First-principles data

## amorphous In-Ga-Zn oxide (In:Ga:Zn = 1:4:1), O atom (neighbours Ga at 1.91 Å (which has 4 O), In at 2.15 Å (6 O), In at 2.18 Å (6 O), In at 2.41 Å (6 O)), defect-free, quenched sample 4, 1 eV broadening, energy scale calibrated to ZnO's measured peak
r2SCAN with a full core hole results
remark: such values missed their lab check; a learned potential made the glass
oxygen K-edge photoabsorption onset (defined by σ reaching 0.25 Mb): 532.32 eV
center of gravity of the O K-edge absorption from 528 to 548 eV: 538.34 eV
O K-edge XANES peak energy (peak 1 of 2): 533.8 eV
energy of the 2nd of 2 peaks in the O K-edge XANES: 538.5 eV

## underdense amorphous InGaZnO$_4$ of density 5.24 g/cm³, O atom (neighbours Zn at 2.00 Å (which has 4 O), In at 2.05 Å (5 O), In at 2.14 Å (5 O), Zn at 2.18 Å (4 O)), defect-free quenched configuration #8, spectral broadening 1 eV, measured ZnO peak used as the energy calibration standard
r2SCAN with a full core hole results
remark: such values missed their lab check; a learned potential made the glass
oxygen K-edge photoabsorption onset (defined by σ reaching 0.25 Mb): 531.76 eV
center of gravity of the O K-edge absorption from 528 to 548 eV: 538.35 eV
O K-edge XANES peak energy (peak 1 of 3): 533.9 eV
energy of the 2nd of 3 peaks in the O K-edge XANES: 538.4 eV
E$_{peak}$ (O K-edge absorption, peak 3 of 3): 543.2 eV

## a-In-Ga-O (cation ratio In:Ga = 2:1), O atom (neighbours Ga at 1.87 Å (which has 4 O), In at 2.10 Å (6 O), In at 2.13 Å (6 O)), quenched configuration 5, free of defects, after an energy-lowering rearrangement, broadening width 1 eV, measured ZnO peak used as the energy calibration standard
LAK with a full core hole on r2SCAN geometries results
remark: such values missed their lab check; a learned potential made the glass
oxygen K-edge photoabsorption onset (defined by σ reaching 0.25 Mb): 531.87 eV
center of gravity of the O K-edge absorption from 528 to 548 eV: 538.38 eV
O K-edge XANES peak energy (peak 1 of 4): 533.7 eV
energy of the 2nd of 4 peaks in the O K-edge XANES: 535.8 eV
E$_{peak}$ (O K-edge absorption, peak 3 of 4): 537.7 eV
E$_{peak}$ (O K-edge XAS, peak 4 of 4): 541.5 eV

## amorphous InGaZnO_x (In/Ga/Zn molar ratio 3/2/1), O atom (neighbours In at 2.18 Å (which has 5 O), In at 2.26 Å (6 O), In at 2.28 Å (6 O), In at 2.32 Å (5 O); 2.53 Å from the defect) at an O vacancy (charge +2; the missing O was bonded to 4 In; nearest metals In at 2.3 Å, In at 2.4 Å, In at 2.6 Å, In at 2.7 Å and Ga at 3.3 Å), smeared by 1 eV, energy axis anchored to the peak position measured for ZnO
r2SCAN with half a core hole results
remark: such values missed their lab check; a learned potential made the glass; the structure isn't a minimum in HSE06
oxygen K-edge photoabsorption onset (defined by σ reaching 0.25 Mb): 530.76 eV
center of gravity of the O K-edge absorption from 528 to 548 eV: 538.16 eV
O K-edge XANES peak energy (peak 1 of 3): 532.9 eV
energy of the 2nd of 3 peaks in the O K-edge XANES: 536.0 eV
E$_{peak}$ (O K-edge absorption, peak 3 of 3): 539.2 eV

## amorphous InGaZnO_x (In/Ga/Zn molar ratio 2/3/1), O atom (of a hydroxyl; neighbours Ga at 1.97 Å (which has 5 O), Ga at 1.97 Å (5 O); H at 0.974 Å; 0.97 Å from the defect) at interstitial H (charge +1; as a hydroxyl; nearest metals Ga at 2.4 Å, Ga at 2.5 Å, Ga at 2.9 Å, Ga at 2.9 Å and In at 3.4 Å), smeared by 1 eV, energy axis anchored to the peak position measured for ZnO
r2SCAN with a full core hole results
remark: such values missed their lab check; a learned potential made the glass
oxygen K-edge photoabsorption onset (defined by σ reaching 0.25 Mb): 533.97 eV
center of gravity of the O K-edge absorption from 528 to 548 eV: 539.68 eV
O K-edge XANES peak energy (peak 1 of 3): 535.9 eV
energy of the 2nd of 3 peaks in the O K-edge XANES: 538.8 eV
E$_{peak}$ (O K-edge absorption, peak 3 of 3): 541.6 eV

## a-In-Ga-O (cation ratio In:Ga = 1:2), O atom (neighbours Ga at 2.02 Å (which has 5 O), In at 2.07 Å (5 O), In at 2.11 Å (5 O), Ga at 2.20 Å (5 O); 2.73 Å from the defect) at an O vacancy (charge 0; the missing O was bonded to 2 In and 2 Ga; nearest metals Ga at 1.5 Å, In at 1.9 Å, In at 2.3 Å, Ga at 2.5 Å and Ga at 3.4 Å), smeared by 1 eV, energy axis anchored to the peak position measured for ZnO
LAK with a full core hole on r2SCAN geometries results
remark: such values missed their lab check; a learned potential made the glass
oxygen K-edge photoabsorption onset (defined by σ reaching 0.25 Mb): 531.39 eV
center of gravity of the O K-edge absorption from 528 to 548 eV: 538.97 eV
O K-edge XANES peak energy (peak 1 of 4): 532.7 eV
energy of the 2nd of 4 peaks in the O K-edge XANES: 534.5 eV
E$_{peak}$ (O K-edge absorption, peak 3 of 4): 540.9 eV
E$_{peak}$ (O K-edge XAS, peak 4 of 4): 544.5 eV

## a-Ga-Zn-O (cation ratio Ga:Zn = 2:1), O atom (of a hydroxyl; neighbours Ga at 1.94 Å (which has 5 O), Ga at 2.01 Å (5 O); H at 0.983 Å; 0.98 Å from the defect) at interstitial H (charge +1; as a hydroxyl; nearest metals Ga at 2.4 Å, Ga at 2.5 Å, Zn at 2.8 Å, Zn at 2.9 Å and Zn at 3.3 Å), smeared by 1 eV, energy axis anchored to the peak position measured for ZnO
r2SCAN with half a core hole results
remark: such values missed their lab check; a learned potential made the glass; includes a lasting rearrangement of the glass
oxygen K-edge photoabsorption onset (defined by σ reaching 0.25 Mb): 534.20 eV
center of gravity of the O K-edge absorption from 528 to 548 eV: 540.23 eV
position of the only O K-edge absorption peak: 538.2 eV

## a-In-Zn-O (cation ratio In:Zn = 1:2), O atom (neighbours Zn at 1.96 Å (which has 4 O), Zn at 1.97 Å (4 O), Zn at 2.07 Å (4 O), In at 2.21 Å (6 O)), defect-free quenched configuration #5, spectral broadening 1 eV, measured ZnO peak used as the energy calibration standard
LAK with a full core hole on r2SCAN geometries results
remark: such values missed their lab check; a learned potential made the glass
oxygen K-edge photoabsorption onset (defined by σ reaching 0.25 Mb): 531.98 eV
center of gravity of the O K-edge absorption from 528 to 548 eV: 538.33 eV
O K-edge XANES peak energy (peak 1 of 4): 533.9 eV
energy of the 2nd of 4 peaks in the O K-edge XANES: 535.2 eV
E$_{peak}$ (O K-edge absorption, peak 3 of 4): 543.2 eV
E$_{peak}$ (O K-edge XAS, peak 4 of 4): 547.2 eV

## a-In-Ga-O (cation ratio In:Ga = 1:5), O atom (neighbours Ga at 1.78 Å (which has 4 O), Ga at 1.78 Å (4 O)), defect-free quenched configuration #6, spectral broadening 1 eV, measured ZnO peak used as the energy calibration standard
r2SCAN with half a core hole results
remark: such values missed their lab check; a learned potential made the glass
oxygen K-edge photoabsorption onset (defined by σ reaching 0.25 Mb): 531.85 eV
center of gravity of the O K-edge absorption from 528 to 548 eV: 538.83 eV
O K-edge XANES peak energy (peak 1 of 3): 534.4 eV
energy of the 2nd of 3 peaks in the O K-edge XANES: 536.3 eV
E$_{peak}$ (O K-edge absorption, peak 3 of 3): 538.2 eV